DFT results

| Formula | System | Method | Remark | Calculated Γ-point bandgap (median, with band-tail states) [eV] |
|---|---|---|---|---|
| a-Si:H (10% H, H12Si108 cell) | across 5 models of 120 atoms each | PBE0-D3(BJ) on r2SCAN+rVV10 geometries | a learned potential made the glass | 2.23 |
| organosilicate glass (SiCOH) with 25% of the bridging O atoms replaced by CH2 (Si32C16O48H32 supercell) | across 5 models of 128 atoms each | r2SCAN+rVV10 | the glass is a bond-switching model | 5.43 |
| amorphous HfO2 network | across 5 models of 108 atoms each | PBE0-D3(BJ) on r2SCAN+rVV10 geometries | a learned potential made the glass | 6.33 |
| SiOCN glass (H atomic fraction 11%, model stoichiometry Si40O40N18C10H14) | across 5 models of 122 atoms each | r2SCAN on r2SCAN+rVV10 geometries | the glass is a bond-switching model | 4.78 |